DFT results

| Compound | Symmetry | Case | Theory | Remark | Result |
|---|---|---|---|---|---|
| CaCu3Zn2 | Cmmm, No. 65 | -3% biaxial strain in the (010) plane | DFT-PBE | - | N(E) within ~0.2 eV of EF 0.446 states/eV per atom; ΔE vs. the undeformed cell 14.87 meV/atom |
| Au2Cu2In3Sn | Pmm2, No. 25 | +2% biaxial strain in the (010) plane | DFT-PBE | doubtful | N(E) within ~0.2 eV of EF 0.315 states/eV per atom; ΔE vs. the undeformed cell 1.481 meV/atom |
| HgSe2Sn | P4/mmm, No. 123 | at 1.5 GPa | DFT (LDA) | - | N(E) within ~0.2 eV of EF 0.254 states/eV per atom; mean Fermi speed 7.881 10⁵ m/s |
| CoFeNi | Imm2, No. 44 | - | DFT (LDA) | - | N(E) within ~0.2 eV of EF 1.203 states/eV per atom; mean Fermi speed 2.358 10⁵ m/s; degree of spin polarisation around EF -68.96 %; highest spin magnetic moment among all atomic sites 2.506 μ_B |
| Be3Sn | P-6m2, No. 187 | - | DFT-r2SCAN | - | N(E) within ~0.2 eV of EF 0.429 states/eV per atom; mean Fermi speed 7.961 10⁵ m/s |
| BiLiNb2O6 | P4/mmm, No. 123 | - | DFT-r2SCAN | - | N(E) within ~0.2 eV of EF 0.390 states/eV per atom |
| CHfNZr | R3m, No. 160 | +3% biaxial strain in the (0001) plane, other dimensions held | DFT-PBE | - | N(E) within ~0.2 eV of EF 0.247 states/eV per atom; mean Fermi speed 8.321 10⁵ m/s |
| BiCu3 | Fm-3m, No. 225 | - | DFT-r2SCAN | - | N(E) within ~0.2 eV of EF 0.318 states/eV per atom; mean Fermi speed 7.683 10⁵ m/s |
| B2 AlIr | - | - | WC | doubtful | N(E) within ~0.2 eV of EF 0.269 states/eV per atom |
| ThPd2Si2 | I4/mmm | +2.4% biaxial strain in the (001) plane | DFT-PBEsol | - | N(E) within ~0.2 eV of EF 0.432 states/eV per atom; ΔE vs. the undeformed cell 11.21 meV/atom; mean in-plane stress σ∥ (positive = tensile) 4.171 GPa |
| TiTaRu2 | P4/mmm | +1.5% shear strain between [100] and [001] | DFT-PBEsol | - | N(E) within ~0.2 eV of EF 0.775 states/eV per atom; mean Fermi speed 3.293 10⁵ m/s; ΔE vs. the undeformed cell 0.978 meV/atom; shear stress component 1.426 GPa |
| rutile O2W | P42/mnm, No. 136 | - | RPBE | - | N(E) within ~0.2 eV of EF 0.262 states/eV per atom |
| AlNaSi | P4/nmm, No. 129 | -0.75% uniaxial strain along [001] | DFT (LDA) | - | N(E) within ~0.2 eV of EF 0.141 states/eV per atom; ΔE vs. the undeformed cell 0.190 meV/atom; stress along the uniaxial loading direction (positive for tension) -0.497 GPa |
| LaNi2 | Fd-3m | on the lattice of ZrNi2 | DFT (LDA) | - | N(E) within ~0.2 eV of EF 0.599 states/eV per atom; highest spin magnetic moment among all atomic sites 0.000 μ_B |
| BiInS2 | P-6m2, No. 187 | - | DFT-PBEsol | - | N(E) within ~0.2 eV of EF 0.224 states/eV per atom; mean Fermi speed 3.962 10⁵ m/s |
| AlCo2CuO4 | C2/m, No. 12 | - | DFT-PBE | - | N(E) within ~0.2 eV of EF 0.334 states/eV per atom |
| ZnSe | P63/mmc | - | LDA (VWN) | doubtful | N(E) within ~0.2 eV of EF 0.115 states/eV per atom |
| NiAs-type SbTi | P63/mmc, No. 194 | started as P63/mmc | DFT-PBE | - | N(E) within ~0.2 eV of EF 0.932 states/eV per atom; mean Fermi speed 2.436 10⁵ m/s |
| SnSiGe2 | R3m | +1% biaxial strain in the (10-10) plane | DFT-PBEsol | - | N(E) within ~0.2 eV of EF 0.058 states/eV per atom; ΔE vs. the undeformed cell 1.892 meV/atom; mean in-plane stress σ∥ (positive = tensile) 1.258 GPa |
| CGeSi6 | Pm, No. 6 | +3% biaxial strain in the (010) plane | DFT (LDA) | doubtful | N(E) within ~0.2 eV of EF 0.119 states/eV per atom |
| MoN | P63/mmc | -1% biaxial strain in the (0001) plane | PW91 | - | N(E) within ~0.2 eV of EF 0.365 states/eV per atom |
| ordered Ga0.125Al0.875 | Cmmm, No. 65 | - | DFT-PBEsol | - | N(E) within ~0.2 eV of EF 0.415 states/eV per atom |
| Se3Sn2Zn | P-3m1, No. 164 | - | DFT-r2SCAN | doubtful | N(E) within ~0.2 eV of EF 0.046 states/eV per atom |
| CdLi2Pb | Fm-3m, No. 225 | - | PBE+SOC | - | N(E) within ~0.2 eV of EF 0.247 states/eV per atom; mean Fermi speed 10.99 10⁵ m/s |